Simulation summary

P at the (10-13)[1-210] symmetric tilt grain boundary in hcp Ru, on Ru sites, solute coverage 2.25 atoms/nm² by DFT (r2SCAN) => nearest-neighbor P-Ru distance (shortest) 2.36 Å, net atomic charge of the P solute from Bader analysis -0.26 e, solute-induced expansion normal to the boundary (relative to the clean boundary) -0.06 Å